[DFT (r2SCAN)] WCo5Al4 [P4/mmm, tetragonal], (101) slab, 10.9 Å thick film: nearest-neighbor distance averaged over all atoms = 2.405 Å, extent of the slab's atomic coordinates along the surface normal = 10.46 Å, minimum interatomic distance = 2.335 Å
[DFT (r2SCAN)] TaMo5 [P-3m1, trigonal], (11-20) slab, 6.7 Å thick film: nearest-neighbor distance averaged over all atoms = 2.681 Å, extent of the slab's atomic coordinates along the surface normal = 4.518 Å, minimum interatomic distance = 2.645 Å